Simulation summary

At the r²SCAN level, BaPd2Ga3 intermetallic in Cmcm, #63 shows a (ρλ)_max (worst transport axis) of 25.7 ×10⁻¹⁶ Ω m².

At the r2SCAN+U level, the bismuth magnesium nickel oxide BiMg30NiO32 in Pmmm, #47 shows an E(VB) − E(VB−1) in the spin channel of the valence-band maximum of 0.85 eV and an energy offset to the valence-band maximum of the other spin channel of 0.84 eV.

At the r2SCAN+rVV10 level, C8H12O5 in P-1, #2 shows a carbon 2p occupation number per atom of 2.7, an occupied C 2p band center relative to the valence band maximum of -4.69 eV, a hydrogen 1s occupation number per atom of 0.7, an occupied H 1s band center relative to the valence band maximum of -5.00 eV, an oxygen 2p occupation number per atom of 4.4 and an occupied O 2p band center relative to the valence band maximum of -3.89 eV.

According to r²SCAN, HfCoZnAl intermetallic in F-43m, #216 has an unscreened plasma energy of the conduction electrons of 1.69 eV, an energy of the lowest-lying plasmon of 17.10 eV, a total solar absorptance of an opaque surface of 46 %, a visible light transmission (VLT) through a 10 nm film of 22 % and an avg. Im ε_inter for λ from 800 to 2500 nm of 31.

According to r²SCAN, Nb10Si6B in P-31m, #162 has a 4d-projected local density of states at the Fermi level per eV per niobium atom of 0.57, a 3p-projected local density of states at the Fermi level per eV per silicon atom of 0.084 and a 2p-projected local density of states at the Fermi level per eV per boron atom of 0.060.

At the r²SCAN level, BiGeSbO6 in P-31c shows an elastic tensor component C11 of 308 GPa, an elastic tensor component C12 of 138 GPa, an elastic tensor component C13 of 101 GPa, an elastic tensor component C33 of 191 GPa, an elastic tensor component C44 of 77.4 GPa and an elastic tensor component C15 of 27.2 GPa.

According to r2SCAN+rVV10, the manganese iron telluride MnFeTe4 in C2/m, #12 has a density of states at the Fermi level with spin-orbit coupling of 0.45 per eV per atom.

According to r²SCAN, Ba3Zn4Sn4 in Immm has an avg. Im ε_inter for λ from 800 to 2500 nm of 17.

According to r²SCAN, LaMnAl3 intermetallic in Pm-3m, #221 has a modulus of elasticity in shear of 53.0 GPa, a Young's modulus E of 126 GPa, a Poisson's ratio (μ) of 0.19, a ρ_calc of 4.51 g/cm3, a bulk modulus −V(∂P/∂V) of 66.7 GPa and a Ranganathan–Ostoja-Starzewski anisotropy index of 1.8.

According to r²SCAN, the cesium rubidium thallium fluoride Cs2Rb3TlF6 in C2/m, #12 has an electron density-of-states effective mass of 4.2 m₀, an effective density of states for electrons at T = 300 K of 2.2e+20 per cm³, an energy separation between the two lowest conduction bands of 0.57 eV, an effective mass (holes) of 6.3 m₀, a hole DOS mass m_dh of 7.3 m₀ and an effective density of states at the valence band edge at 300 K of 4.9e+20 per cm³.

At the r²SCAN level, Y2In3Si in Pmm2 shows a density of states at the Fermi level of 0.39 per eV per atom.

According to r²SCAN, NpTeO6 in R-3, #148 has an average Bader charge of Np of 2.96 e, an average Bader charge of Te of 3.52 e and an average Bader charge of O of -1.08 e.

According to r2SCAN shifted to the HSE06 gap, the barium americium zirconium oxide Ba2AmZrO6 in P4/mmm, #123 has a long-wavelength refractive index of 2.05, an electronic contribution to the dielectric constant of 4.18, an optical constant n at 589 nm of 2.09, a long-wavelength Δn of 0.071, a birefringence Δn at 589 nm of 0.082 and an optical absorption edge at 1 μm⁻¹ (direct transitions only) of 3.34 eV.

At the r²SCAN level, Ca2Pd7 intermetallic in R-3m, #166 shows an average volume per atom of 18.2 Å³ per atom.

At the r²SCAN level, the sodium calcium vanadium oxide Na2CaV4O12 in P4/nbm, #125 shows an average Bader charge of Na of 0.90 e, an average Bader charge of Ca of 1.68 e, an average Bader charge of V of 2.27 e and an average Bader charge of O of -1.04 e.

At the r2SCAN+rVV10 level, C4H4AgF4N2NbO in Cmce, #64 shows an oxygen 2p occupation number per atom of 4.8, an occupied O 2p band center relative to the valence band maximum of -3.75 eV, a nitrogen 2p occupation number per atom of 3.2, an occupied N 2p band center relative to the valence band maximum of -5.39 eV, a hydrogen 1s occupation number per atom of 0.6 and an occupied H 1s band center relative to the valence band maximum of -6.72 eV.

At the r²SCAN level, FeCoAs4 in P2/m shows a magnetic moment of 0.00 μB/atom.

At the r²SCAN level, Sr3Cu8Sn4 in P63mc shows a Cu–Cu nearest-neighbor distance of 2.49 angstrom, a distance between the nearest copper and tin atoms of 2.71 angstrom and a distance between the nearest strontium and copper atoms of 3.26 angstrom.

At the r2SCAN+rVV10 shifted to the HSE06 gap level, C15H7BBr4F2N2 in C2/c, #15 shows a n at 589 nm along the indicatrix axis 8° from the crystallographic c axis of 1.64, a n (E ∥ b, λ = 589 nm) of 2.35 and an index of refraction at 589 nm approximately perpendicular to the bc-plane of 3.46.

At the r2SCAN+U level, the actinium iron tin oxide Ac2FeSnO6 in P21/c, #14 shows an electron density-of-states effective mass of 0.39 m₀, an effective density of states for electrons at T = 300 K of 6e+18 per cm³, an energy offset of the next same-spin conduction band of 0.82 eV, an effective mass (holes) of 8.4 m₀, a hole DOS mass m_dh of 8.6 m₀ and an effective density of states at the valence band edge at 300 K of 6.3e+20 per cm³.

At the r²SCAN level, Sr2Au4InAl3 intermetallic in P-4m2, #115 shows a Drude plasma frequency of 4.95 eV, a v_F,rms of 7.03 ×10⁵ m/s, a product of resistivity and mean free path of 14.6 ×10⁻¹⁶ Ω m², a min. plasma freq. of 3.07 eV, a largest principal value of ω_p of 5.67 eV and a resistivity scaling figure of merit ρλ for the best axis of 11.2 ×10⁻¹⁶ Ω m².

At the r²SCAN level, Ce3In5 intermetallic in Cmcm, #63 shows a cerium 5d occupation number per atom of 2.2, a band center ε_5d − E_F of occupied Ce states of -1.67 eV, a cerium 4f occupation number per atom of 1.1, a band center ε_4f − E_F of occupied Ce states of -0.45 eV, an indium 5s occupation number per atom of 1.1 and a band center ε_5s − E_F of occupied In states of -5.20 eV.

At the r2SCAN shifted to the HSE06 gap level, RbLaPtO3 in C2/m shows a n at 589 nm along the indicatrix axis 4° from the crystallographic c axis of 2.12, an index of refraction at 589 nm approximately perpendicular to the bc-plane of 2.25 and a n (E ∥ b, λ = 589 nm) of 2.35.

According to r2SCAN+rVV10, Cu2BeSiTe4 in I-42m, #121 has an E(VB) − E(VB−1) of 0.00 eV.

According to r2SCAN+rVV10, Ta2WTe2Se4 in P3m1, #156 has an average Bader charge of Ta of 1.65 e, an average Bader charge of W of 0.71 e, an average Bader charge of Te of -0.33 e and an average Bader charge of Se of -0.84 e.

According to r2SCAN+rVV10, the rubidium potassium platinum selenide RbKPtSe2 in Imm2, #44 has an energy above hull (E_hull) of 6 meV/atom, a cohesive energy (E_coh) of 3.71 eV per atom, a ρ_calc of 5.74 g/cm3 and a ΔE_f with SOC of -1.038 eV per atom.

At the r²SCAN level, PrPt intermetallic in Pnma, #62 shows a density of states at the Fermi level of 0.54 per eV per atom.

At the r²SCAN level, the zirconium iron silicide Zr4Fe7Si6 in Im-3m, #229 shows a d ln M/d ln V of 1.84 and a bulk modulus −V(∂P/∂V) of 140 GPa.

At the r2SCAN+rVV10 level, Ag2GeTe3 in Imm2, #44 shows a reflectance dip wavelength of 620 nm and a dip reflectance of 27 %.

At the r2SCAN+rVV10 shifted to the HSE06 gap level, the rubidium scandium neptunium telluride Rb2Sc2NpTe6 in C2/m, #12 shows a long-wavelength refractive index of 2.69, an electronic contribution to the dielectric constant of 7.21, an optical constant n at 589 nm of 3.02, a long-wavelength Δn of 0.405, a birefringence Δn at 589 nm of 0.650 and an optical absorption edge at 1 μm⁻¹ (direct transitions only) of 1.60 eV.

At the r²SCAN level, BaRh3As2 in C2/m shows a volume-specific absorption cross-section σ_abs/V of a small sphere in H₂O (400–700 nm) of 19 μm²/μm³ and a volume-specific absorption cross-section σ_abs/V of a small sphere in H₂O (700–1350 nm) of 5.4 μm²/μm³.

At the r²SCAN level, Sc3Sb2S in P-3m1, #164 shows a 3d-projected local density of states at the Fermi level per eV per scandium atom of 0.51, a 5s-projected local density of states at the Fermi level per eV per antimony atom of 0.005, a 5p-projected local density of states at the Fermi level per eV per antimony atom of 0.094 and a 3p-projected local density of states at the Fermi level per eV per sulfur atom of 0.040.